Computed values

When Ca₅Pd₂Ge (Cmcm) is calculated with r²SCAN, the net magnetization is 0.00 μB/atom.
When PuPd₂Si₂ (I4/mmm) is calculated with r²SCAN, the cell volume per atom is 17.3 Å^3/atom.
We ran r2SCAN+rVV10 on InAlS3 (Cmc21) and found that its cell volume per atom is 22.3 Å^3/atom.
When Pt₃TlGa₂ (P6/mmm) is calculated with PBE, the cell volume per atom is 18.6 Å^3/atom.
When U₂RhGa₈ (P4/mmm) is calculated with r²SCAN, the formation energy per atom is -0.49 eV per atom.
We ran PBE on the TiN/1.8 nm HfO₂/0.7 nm SiO₂ gate stack (cap plane: 1 Al + 2 Zr, O-plane vacancies: 3, contact-plane vacancies: 4, 2nd plane: 2 O) and found that its gate voltage at threshold is -0.139 V, its log₁₀ of the gate current density J_g is -2.03 A/cm², its WF_eff is 4.07 eV and its interfacial work of separation is 7.62 J m⁻².
We ran r²SCAN on ErNiSi₂ (Cmcm) (remark: 4f moments left out) and found that its net magnetization is 0.00 μB/atom.
We ran DD-r2SCANH with spin-orbit coupling on LuAP (LuAlO₃) (P6₃/mmc) and found that its E_g^dir − E_g (DD-r2SCANH) is 0.38 eV.
We ran r²SCAN on BaHfCo₄P₄ (P4/mmm) (remark: the magnetic order is undecided) and found that its maximum on-site magnetic moment is 0.64 μ_B, its magnetization is 0.00 T, its absolute value of the spin polarization at E_F is 0.0 % and its energy by which FM order is favored over the best competing order is -1 meV per magnetic atom.
When Si2O3Cl2 (C2) is calculated with HSE06, the calculated lowest direct bandgap is 7.42 eV.
When the (001) surface of Rh2PbGe (Pmmn) is calculated with RPBE, the energy of hydrogen adsorption with the revised Perdew–Burke–Ernzerhof (RPBE) functional is 0.02 eV, the DFT-RPBE CH₃ adsorption energy is 1.24 eV and the RPBE ΔΔE_ads (H − CH₃) is -1.22 eV.
We ran r²SCAN on Cu₃I₂Cl (C2/m) and found that its net magnetization is 0.00 μB/atom.